Within BEEF-vdW, Mn incorporated on the Cu sublattice in AuCu3 [P6_3/mmc, hexagonal] (1 out of 18) (remark: doubtful: it includes the strain energy of another functional's geometry) is found to have a substitution energy of 0.1 eV.
S incorporated on the Te sublattice in SbSc5Te4 [I4/m, tetragonal] (1 out of 12) was studied in BEEF-vdW (remark: doubtful: it includes the strain energy of another functional's geometry), where its substitution energy equals -1.8 eV.
As incorporated on the Sn sublattice in La5O12Sn2 [C2/m, monoclinic] (1 out of 4) was studied in DFT-r2SCAN, where its substitution energy equals -0.8 eV.
Within rVV10, Se incorporated on the Te sublattice (site 1 of 2) in S4Te2W3 [Cm, monoclinic] (1 out of 6) is found to have a substitution energy of -0.9 eV.
Within DFT-PBEsol, I incorporated on the Se sublattice in Cu2PSe4 [I-42m, tetragonal] (1 out of 20) is found to have a substitution energy of 0.0 eV.
I incorporated on the S sublattice in stannite copper cadmium tin sulfide (1 out of 16) was studied in MACE-MPA-0 (machine-learned potential), where its substitution energy equals 0.7 eV.
Ni incorporated on the Cu sublattice in CaCu3Ir4O12 [Im-3, cubic] (1 out of 6) was studied in DFT-HSE06, where its substitution energy equals -1.3 eV.
Si incorporated on the C sublattice in antiperovskite CNi3Zn (1 out of 8) was studied in MACE-MPA-0 (machine-learned potential), where its substitution energy equals 0.7 eV.
Mo incorporated on the vanadium sublattice in NbV4Zr [F-43m, cubic] (1 out of 16) was studied in DFT-PBEsol, where its substitution energy equals -0.4 eV.
Zn incorporated on the In sublattice (11-fold site) in Cu2In3 [P-3m1, trigonal] (1 out of 18) was studied in N12 (remark: doubtful: it includes the strain energy of another functional's geometry), where its substitution energy equals -0.1 eV.
As incorporated on the Pt sublattice in In3Pt2 [P-3m1, trigonal] (1 out of 12) was studied in DFT-PBEsol (remark: doubtful), where its substitution energy equals 2.0 eV.
Al incorporated on the Sn sublattice (next to 3 Ge and 1 Si) in ordered Sn0.125Ge0.4375Si0.4375 [Pm, monoclinic] (1 out of 4) was studied in DFT-r2SCAN, where its substitution energy equals -0.2 eV.
O incorporated on the N sublattice (next to 6 Mo) in Mo3N4Ti [P6_3/mmc, hexagonal] (1 out of 16) was studied in r²SCAN+D3(BJ)-ATM, where its substitution energy equals -1.3 eV.
Within DFT-HSE06, Pb substituting for Ag in Co2AgS4 [I41/amd] (1 in 4) is found to have a substitution energy of -0.9 eV.
Within DFT (LDA), In incorporated on the Ga sublattice in Ga2MgN4Si [I-42m, tetragonal] (1 out of 10) (remark: doubtful: it includes the strain energy of another functional's geometry) is found to have a substitution energy of 1.5 eV.
Within DFT-r2SCAN, Ca incorporated on the Mg sublattice in ilmenite magnesium titanate (1 out of 14) is found to have a substitution energy of -0.3 eV.
N incorporated on the S sublattice in LiLuS2 [R-3m, rhombohedral] (1 out of 14) was studied in r²SCAN+D4, where its substitution energy equals 3.7 eV.
Within r²SCAN+SOC, Sc incorporated on the Zr sublattice (site 2 of 3) in S3Zr2 [R-3, rhombohedral] (1 out of 16) is found to have a substitution energy of -0.9 eV.
Within mBEEF, Ta substituting for Pu in PuNiGa [P31m] (1 in 9) (remark: not the ground state; doubtful: it includes the strain energy of another functional's geometry) is found to have a substitution energy of 0.9 eV.
Ni substituting for Ru (8-fold site) in Ru2RhCoAl4 [R3m] (1 in 8) was studied in DFT-r2SCAN, where its substitution energy equals -0.1 eV.
I substituting for Se in Cd3SeTe2 [Cc] (1 in 6) was studied in vdW-DF2 (remark: doubtful: it includes the strain energy of another functional's geometry), where its substitution energy equals 0.2 eV.
Within DFT (LDA), P incorporated on the S sublattice (next to 4 Zn) in MgS3Te3Zn5 [P3m1, trigonal] (1 out of 9) (remark: doubtful: it includes the strain energy of another functional's geometry) is found to have a substitution energy of 1.9 eV.
P incorporated on the S sublattice (site 4 of 4) in S4TaW [R3m, rhombohedral] (1 out of 16) was studied in PET-MAD-S 1.6 (machine-learned potential) (remark: doubtful: it includes the strain energy of another functional's geometry), where its substitution energy equals 2.0 eV.
Within DFT-HSE06, P substituting for Se (site 2 of 3) in Mg2Pb5S4Se3 [Cm] (1 in 9) is found to have a substitution energy of 2.3 eV.
Pt substituting for Sn in chalcopyrite ZnSnP2 [I-42d] (1 in 10) was studied in SevenNet-0 (machine-learned potential), where its substitution energy equals 0.0 eV.
Zn substituting for As in Ni5As [C2/m] (1 in 6) was studied in DFT-r2SCAN, where its substitution energy equals 0.1 eV.
As incorporated on the Se sublattice (site 5 of 6) in S2Se6TaW3 [Pm, monoclinic] (1 out of 12) was studied in optB88-vdW (remark: doubtful: it includes the strain energy of another functional's geometry), where its substitution energy equals 1.4 eV.
Within rVV10, Au incorporated on the Sb sublattice (5-fold site) in stibnite antimony sulfide (1 out of 16) is found to have a substitution energy of 1.9 eV.
Within r²SCAN+SOC, As incorporated on the P sublattice (next to 3 Mo and 3 Ta) in Mo4NbP6Ta [P-6m2, hexagonal] (1 out of 18) (remark: doubtful: it includes the strain energy of another functional's geometry) is found to have a substitution energy of 0.9 eV.
Within PET-OMAD-S (machine-learned potential), Si substituting for Ga (site 5 of 6) in Ga6AlSb7 [P1] (1 in 12) is found to have a substitution energy of 0.7 eV.
Within DFT-PBEsol, Si incorporated on the Ga sublattice (site 2 of 3) in ordered Ga0.875Al0.125As [Fmm2, orthorhombic] (1 out of 14) (remark: doubtful) is found to have a substitution energy of 1.1 eV.
Within DFT-HSE06, Cd substituting for Mg in Mg6Si2N [Fm-3m] (1 in 48) (remark: doubtful: it includes the strain energy of another functional's geometry) is found to have a substitution energy of 0.9 eV.